Computed values

The band of the bend of CH bonded to two C and Ir (mixed with the C-C stretch of CH bonded to two C and Ir; scissor of CH2 bonded to two C; the highest in wavenumber of 8 such; one mode per cell) at the reacting site after the step O-H* + Ir(EtCp)(cod) → O-Ir(cod)* + EtCpH (cod = 1,5-cyclooctadiene) on alpha-cristobalite SiO2 (101) surface carrying 4.9 × 10¹⁴ single silanols/cm² (supercell cross-section 1.6 nm²) was studied in GGA-PBEsol (remark: not checked against measurements; another conformer than in r2SCAN+rVV10; the product may have lower forms; rough, from few k-points), where its sum of the two in-plane components of the infrared intensity per cell equals 2.6 km/mol.